DFT results

At the HSE06 hybrid DFT level, Mg on Si's site next to N on O's site in α-quartz SiO2 in P3221 (charge -1, spin 1, about C1 symmetry, nucleus: O with 2 Si at 1.60 to 1.62 Å, 2.71 Å from the atom with the most spin) shows an isotropic ¹⁷O hyperfine coupling a of -4.03 MHz, an axial ¹⁷O hyperfine coupling b (A∥ = a + 2b) of -1.18 MHz, a quadrupole coupling eQVzz/h of ¹⁷O of -5.16 MHz, a field-gradient asymmetry η of 0.27, a net spin on the atom (in its Voronoi cell) of 0.015 electrons and a net s spin on the atom (in its PAW sphere) of 0.001 electrons.
At the DD-PBE0 on HSE06 geometries level, a missing Al atom in theta-Al₂O₃ (charge -2, spin 1/2, on the Al site with 4 O at a mean 1.77 Å, about Cs symmetry, nucleus: O with 4 Al at 1.80 to 2.07 Å, 2.62 Å from the atom with the most spin, mean of 2 alike) shows an isotropic ¹⁷O hyperfine coupling a of -7.64 MHz, an axial ¹⁷O hyperfine coupling b (A∥ = a + 2b) of -5.27 MHz, a quadrupole coupling eQVzz/h of ¹⁷O of -0.96 MHz and a net spin on the atom (in its Voronoi cell) of 0.027 electrons.
At the DD-PBE0 on HSE06 geometries level, a vacancy of O in HfO2 in Pca21 (charge +1, spin 1/2, on the O site with 3 Hf at a mean 2.10 Å, about C1 symmetry, nucleus: O with 4 Hf at 2.09 to 2.34 Å, 4.49 Å from the atom with the most spin) (remark: the electron may be partly the host's own) shows an isotropic ¹⁷O hyperfine coupling a of -13.2 MHz, an axial ¹⁷O hyperfine coupling b (A∥ = a + 2b) of -4.09 MHz and a net spin on the atom (in its Voronoi cell) of 0.065 electrons.